DFT results

formula & theory & shortest distance across [Å] & interface dipole [eV] \\
\hline
Ni$_2$Si(001) deposited on ZrCl$_2$(0001) & r2SCAN+rVV10 & 2.81 & 0.596 \\